Computed values

InBiBr6, isolated sheet; GGA-PBE (remark: doubtful: the cell and its end members may not have kept one structure); enthalpy of mixing from the two-dimensional end members BiBr3 and InBr3 of the same structure type: 2.784 meV atom⁻¹